Simulation summary

r2SCAN predicts that the sodium lead protactinium oxide Na₂PbPa₂O₇ (Imm2) has a mean electron mass of 8.40 m_e.

r2SCAN predicts that BaCu2Au3 (P6/mmm) has an interband ε2 (0.5 eV) of 97, an interband ε2 (0.75 eV) of 51, an interband ε2 (1 eV) of 28, an interband ε2 (1.25 eV) of 17, an interband ε2 (1.5 eV) of 13 and an interband ε2 (2 eV) of 7.3.